DFT results

PET-OMAD-S+D3(BJ) (machine-learned potential) predicts that LuAlWO6 (P312) has an elastic modulus C44 of 58.08 GPa, a ν (Hill average) of 0.316, a longitudinal wave velocity of the polycrystalline aggregate of 5.056 km s⁻¹, a v_t (polycrystal) of 2.623 km s⁻¹ and an elastic Debye temperature θ_D of 389.8 K.

PET-OMat-S (machine-learned potential) gives Zn6SSe5 (P3m1) an elastic modulus C44 of 23.53 GPa, a ν (Hill average) of 0.292, a longitudinal wave velocity of the polycrystalline aggregate of 4.354 km s⁻¹, a v_t (polycrystal) of 2.360 km s⁻¹ and an elastic Debye temperature θ_D of 275.5 K.

PET-OMAD-S (machine-learned potential) gives CuAl2-type NiTa2 (I4/mcm, No. 140) an elastic modulus C44 of 81.38 GPa, a ν (Hill average) of 0.344, a longitudinal wave velocity of the polycrystalline aggregate of 4.387 km s⁻¹, a v_t (polycrystal) of 2.142 km s⁻¹ and an elastic Debye temperature θ_D of 289.1 K.

SevenNet-l3i5 (machine-learned potential) predicts that ClK2ORb (P4/mbm, No. 127) has an elastic modulus C44 of 8.96 GPa, a ν (Hill average) of 0.234, a longitudinal wave velocity of the polycrystalline aggregate of 3.606 km s⁻¹, a v_t (polycrystal) of 2.124 km s⁻¹ and an elastic Debye temperature θ_D of 226.7 K.

MACE-MPA-0 (machine-learned potential) gives Ir2Sn2Zn (P-3m1, No. 164) an elastic modulus C44 of 49.79 GPa, a ν (Hill average) of 0.352, a longitudinal wave velocity of the polycrystalline aggregate of 3.933 km s⁻¹, a v_t (polycrystal) of 1.879 km s⁻¹ and an elastic Debye temperature θ_D of 238.0 K.

SevenNet-0 (machine-learned potential) gives LaY4Au (P4/mmm) an elastic modulus C44 of 5.83 GPa, a ν (Hill average) of 0.418, a longitudinal wave velocity of the polycrystalline aggregate of 2.997 km s⁻¹, a v_t (polycrystal) of 1.127 km s⁻¹ and an elastic Debye temperature θ_D of 121.9 K.

PBEsol gives HgZn3S2Te2 (P3m1) an elastic modulus C44 of 15.46 GPa, a ν (Hill average) of 0.342, a longitudinal wave velocity of the polycrystalline aggregate of 3.672 km s⁻¹, a v_t (polycrystal) of 1.801 km s⁻¹ and an elastic Debye temperature θ_D of 206.2 K.

SevenNet-l3i5 (machine-learned potential) predicts that Al3Cu2Pd (P4/mmm, No. 123) has an elastic modulus C44 of 43.26 GPa and a ν (Hill average) of 0.445.

MACE-MPA-0 (machine-learned potential) predicts that Sc2RhPd (P4/mmm) has an elastic modulus C44 of 45.99 GPa, a ν (Hill average) of 0.340, a longitudinal wave velocity of the polycrystalline aggregate of 4.921 km s⁻¹, a v_t (polycrystal) of 2.422 km s⁻¹ and an elastic Debye temperature θ_D of 312.3 K.

PET-MAD-S 1.6 (machine-learned potential) gives Ca3GaN3 (P4/mmm, No. 123) an elastic modulus C44 of 25.73 GPa, a ν (Hill average) of 0.286, a longitudinal wave velocity of the polycrystalline aggregate of 6.160 km s⁻¹, a v_t (polycrystal) of 3.370 km s⁻¹ and an elastic Debye temperature θ_D of 441.1 K.

PET-OMAD-S (machine-learned potential) gives Ca2Cu2GeSi (P-6m2, No. 187) an elastic modulus C44 of 31.84 GPa, a ν (Hill average) of 0.304, a longitudinal wave velocity of the polycrystalline aggregate of 4.771 km s⁻¹, a v_t (polycrystal) of 2.530 km s⁻¹ and an elastic Debye temperature θ_D of 311.2 K.

PET-OMat-S (machine-learned potential) gives Hf3Zr (P-6m2) an elastic modulus C44 of 45.88 GPa, a ν (Hill average) of 0.279, a longitudinal wave velocity of the polycrystalline aggregate of 3.869 km s⁻¹, a v_t (polycrystal) of 2.141 km s⁻¹ and an elastic Debye temperature θ_D of 251.0 K.